Calculated properties

The Zn_Al-Zr_Al complex in aluminum nitride (charge +1, spin 1/2, about Cs symmetry, nucleus: N with 4 Al at 1.89 to 1.90 Å, 2.92 Å from the atom with the most spin) was studied in HSE06, where its isotropic hyperfine parameter A_iso of ¹⁴N equals 2.63 MHz, its nitrogen-14 anisotropic hyperfine parameter (A∥ − a)/2 equals 2.63 MHz, its ¹⁴N quadrupole coupling constant e²qQ/h equals 0.31 MHz, its η_EFG equals 0.04, its atomic spin population (Voronoi partitioning) equals 0.046 electrons and its integrated s spin density inside the atomic PAW sphere equals 0.002 electrons.